Simulation summary

Within PET-OMat-S+D3(BJ) (machine-learned potential), a (11-20)-oriented surface of hexagonal CdTe (4.7 Å thin film) is found to have a surface energy per unit area of 0.3 J/m².